Calculated properties

orthorhombic HfSi(110) on top of tetragonal InGaP2(001) [zincblende (100)] by r²SCAN+rVV10 with HSE06 band edges (remark: this method failed a lab check: a barrier's change between two metals on one substrate) -> electron Schottky barrier 0.811 eV, hole Schottky barrier 0.970 eV
CdSe(10-10) covered by Ba by r²SCAN with HSE06 band edges (remark: this method failed a lab check: a barrier's change between two contacts on one III–V crystal; this method failed a lab check: a barrier's change between two nitrides or other such compounds on Si or Ge) -> electron Schottky barrier -0.441 eV, hole Schottky barrier 1.86 eV
Fm-3m Au(111) on Pnma GdAlO3(100), fit 3 by r²SCAN+rVV10 with HSE06 band edges (remark: this method failed a lab check: a barrier's change between two metals on one substrate; 4f levels left out) -> electron Schottky barrier 3.45 eV, hole Schottky barrier 3.38 eV
AlP(001) covered by TiSi by r²SCAN with HSE06 band edges (remark: this method failed a lab check: a barrier's change between two contacts on one III–V crystal; this method failed a lab check: a barrier's change between two nitrides or other such compounds on Si or Ge) -> electron Schottky barrier 0.503 eV, hole Schottky barrier 1.75 eV
hexagonal NbB2(11-20) on top of trigonal SiO2(10-10) by r²SCAN+rVV10 with HSE06 band edges (remark: this method failed a lab check: a barrier's change between two metals on one substrate) -> electron Schottky barrier 3.43 eV, hole Schottky barrier 4.43 eV
cubic LaCd(100) on top of hexagonal InN(10-10) by r²SCAN+rVV10 with HSE06 band edges (remark: this method failed a lab check: a barrier's change between two metals on one substrate) -> electron Schottky barrier -0.909 eV, hole Schottky barrier 1.59 eV
fcc Pt(110) on top of perovskite LaRhO3(100) by r²SCAN+rVV10 with HSE06 band edges (remark: this method failed a lab check: a barrier's change between two metals on one substrate) -> electron Schottky barrier 1.17 eV, hole Schottky barrier 0.972 eV
hexagonal Re(0001) on top of trigonal Pr2O2Se(0001) by r²SCAN+rVV10 with HSE06 band edges (remark: this method failed a lab check: a barrier's change between two metals on one substrate; 4f levels left out) -> electron Schottky barrier 1.17 eV, hole Schottky barrier 1.84 eV
GaP(001) covered by PtGe by r²SCAN with HSE06 band edges (remark: this method failed a lab check: a barrier's change between two contacts on one III–V crystal; this method failed a lab check: a barrier's change between two nitrides or other such compounds on Si or Ge) -> electron Schottky barrier 1.22 eV, hole Schottky barrier 1.01 eV
tetragonal MoSi2(001) on top of monoclinic Cu2GeS3(010) by r²SCAN+rVV10 with HSE06 band edges (remark: this method failed a lab check: a barrier's change between two metals on one substrate) -> electron Schottky barrier 0.421 eV, hole Schottky barrier 0.810 eV
ε-Cu15Si4(110) on top of rhombohedral GaF3(10-14) by r²SCAN+rVV10 with HSE06 band edges (remark: this method failed a lab check: a barrier's change between two metals on one substrate) -> electron Schottky barrier 0.997 eV, hole Schottky barrier 6.76 eV
I4/mmm In(101) on P-4m2 AlInP2(100) [zincblende (110)] by r²SCAN+rVV10 with HSE06 band edges (remark: this method failed a lab check: a barrier's change between two metals on one substrate) -> electron Schottky barrier 1.27 eV, hole Schottky barrier 0.914 eV